Calculated properties

PbSiCSn (R3m) by PET-OMat-S (machine-learned potential) => formation energy 0.6 eV per atom
tetragonal Ba2CaLaSb2 (No. 115), in the Ba2CaScSb2 lattice by HSE06 hybrid DFT => calculated band gap 0.0 eV